Simulation summary

With PBEsol, we obtain for the band of the O-H stretch of OH bonded to Ga and In (one mode per cell) at the reacting site before the step O-H* + ZnEt2 → O-ZnEt* + C2H6 on amorphous InGaZnO4 surface carrying 6.9 × 10¹⁴ OH/cm² (slab model with a cell area of 1.2 nm²) (remark: one small patch, and a learned potential made the glass) a bond length averaged over the stretching bonds of 0.973 Å.
Calculations on the band of the Si-H stretch of SiH bonded to two Cl and N (one mode per cell) at the reacting site after the step N-H* + SiHCl3 → N-SiHCl2* + HCl on NH2/NH-terminated β-Si3N4(0001) (6.0 NH2 nm⁻², 6.0 NH nm⁻²) (slab model with a cell area of 1.5 nm²) with r2SCAN+rVV10 (remark: the product may have lower forms) yield a bond length averaged over the stretching bonds of 1.471 Å and a Cartesian IFC between the bonded atoms in the bond direction of 17.5 eV/Å².